DFT results

Ga on Zr's site in monoclinic ZrO2 in P21/c (charge +2, spin 3/2, about C1 symmetry, nucleus: O with 3 Zr at 2.18 to 2.24 Å, 2.62 Å from the atom with the most spin) was studied in DD-PBE0 on HSE06 geometries (remark: a lower, rearranged state exists), where its isotropic ¹⁷O hyperfine coupling a equals -14.5 MHz, its axial ¹⁷O hyperfine coupling b (A∥ = a + 2b) equals -39.5 MHz, its quadrupole coupling eQVzz/h of ¹⁷O equals -13.0 MHz and its net spin on the atom (in its Voronoi cell) equals 0.775 electrons.
Oᵢ–Y_Al in sapphire (Al₂O₃) (charge +1, spin 1/2, about C1 symmetry, nucleus: O with 1 O at 1.32 Å, 1 Al at 1.79 Å and 1 Y at 2.45 Å, part of the defect and with the most spin) was studied in DD-PBE0 on HSE06 geometries, where its isotropic ¹⁷O hyperfine coupling a equals -46.1 MHz, its axial ¹⁷O hyperfine coupling b (A∥ = a + 2b) equals -98.4 MHz, its quadrupole coupling eQVzz/h of ¹⁷O equals 15.5 MHz and its net spin on the atom (in its Voronoi cell) equals 0.533 electrons.
The Hg_Hf defect in monoclinic HfO₂ in P2₁/c (charge -3, spin 1/2, about C1 symmetry, nucleus: O with 3 Hf at 2.07 to 2.16 Å, 2.64 Å from the atom with the most spin) was studied in DD-PBE0 on HSE06 geometries (remark: this charge is never the stable one), where its isotropic ¹⁷O hyperfine coupling a equals -46.7 MHz, its axial ¹⁷O hyperfine coupling b (A∥ = a + 2b) equals -4.84 MHz, its quadrupole coupling eQVzz/h of ¹⁷O equals 0.60 MHz and its net spin on the atom (in its Voronoi cell) equals 0.051 electrons.
Sr_Hf–N_O in ordered Hf₀.₅Zr₀.₅O₂ in Pc (polar orthorhombic phase, Hf and Zr in alternate (001) planes, charge +2, spin 1/2, on the O site with 2 Hf and 1 Zr at a mean 2.11 Å, about C1 symmetry, nucleus: O with 1 N at 1.32 Å, 1 Hf at 2.17 Å, 1 Zr at 2.44 Å and 1 Sr at 2.49 Å, 1.32 Å from the atom with the most spin) was studied in HSE06, where its isotropic ¹⁷O hyperfine coupling a equals -17.4 MHz, its axial ¹⁷O hyperfine coupling b (A∥ = a + 2b) equals -32.6 MHz, its quadrupole coupling eQVzz/h of ¹⁷O equals -12.0 MHz, its field-gradient asymmetry η equals 0.43, its net spin on the atom (in its Voronoi cell) equals 0.177 electrons and its net s spin on the atom (in its PAW sphere) equals 0.003 electrons.